Calculations on ErNi2Al3 (P6/mmm) with BEEF-vdW (remark: 4f moments left out) yield a net magnetic moment μ of 0.00 μB per atom. With r2SCAN, we obtain for the hexagonal LaPt$_4$B (10-13) surface (P6/mmm) a surface energy σ of 1.60 J/m². With PBEsol, we obtain for orthorhombic Ca$_3$Ni$_2$Ge$_3$ (Cmcm) a net magnetic moment μ of 0.00 μB per atom. With band alignment in G0W0 (on r2SCAN's bands), we obtain for the trigonal BaCa$_2$I$_6$ (10-11) surface (P-31m) an E$_{vac}$ − E$_{VBM}$ (G0W0, lowest-energy surface) of 8.27 eV and an EA (G0W0, most stable surface) of 1.98 eV.